Calculated properties

Q: What does r2SCAN meta-GGA give for neutral Co on the B site (Co$_{\mathrm{B}}$) in titanium cobalt boride (Ti$_3$Co$_5$B$_2$) in P4/mbm, No. 127 (40 atoms per supercell)?
A: The average outward breathing displacement of the defect's nearest neighbours is 0.195 Å and the maximum host-atom displacement is 0.221 Å.

Q: What does MACE-MPA-0 (machine-learned potential) give for a neutral Ti-site vacancy (V$_{\mathrm{Ti}}$) in scandium titanium tantalum nitride (Sc$_3$Ti$_2$TaN$_6$) in C2/m, No. 12 (36-atom cell, μ$_i$ = μ$_i$(pure element))?
A: The ΔE$_f$ is 3.53 eV.

Task: estimate the HSE06 hybrid DFT result for Ti$_2$Ru$_3$Ni$_2$Al$_3$ intermetallic in C2/m, No. 12.
Answer: electronic DOS in a window of about ±0.2 eV centered on the Fermi energy 0.405 states/eV per atom

Q: What does HSE06 hybrid DFT give for a neutral Pb-site vacancy (V$_{\mathrm{Pb}}$) in potassium lead zirconium selenide (K$_2$PbZrSe$_4$) in P2/m, No. 10 (32-atom cell, μ$_i$ = μ$_i$(pure element)) (remark: doubtful: it includes the strain energy of another functional's geometry)?
A: The ΔE$_f$ is 3.00 eV.